Calculated properties

Na6(SO4)2IF (Fm-3m, no. 225)
functional: r2SCAN
S 3p orbital occupancy per atom: 1.2
VBM-referenced center of mass of the occupied S 3p partial DOS: -5.76 eV
I 5p orbital occupancy per atom: 5.7
VBM-referenced center of mass of the occupied I 5p partial DOS: -0.75 eV
O 2p orbital occupancy per atom: 5.0
VBM-referenced center of mass of the occupied O 2p partial DOS: -2.40 eV

CrVO3 (P-1)
functional: r2SCAN+U shifted to the HSE06 gap
refractive index n at 49° from [010] (λ = 589 nm): 2.40
589 nm refractive index for polarization 39° off the c-axis: 2.47
index of refraction at 589 nm along a principal axis tilted 43° from a: 2.50

NbMnFe4 (F-43m)
functional: r2SCAN
remark: metallic, and in good metals electrons carry most of the heat
electronic thermal conductivity at 300 K from the Wiedemann–Franz law (PBEsol): 35 W m-1 K-1
B/G: 1.60
longitudinal sound velocity vL: 6.14 km/s
sound velocity vT (shear mode): 3.58 km/s
mean sound velocity vm: 3.97 km/s
Debye temperature θD: 501 K
κ_min: 1.3 W m-1 K-1

Sr3Zn4Sn4 (Immm, no. 71)
functional: r2SCAN
D(EF) with spin-orbit interaction: 0.32 per eV per atom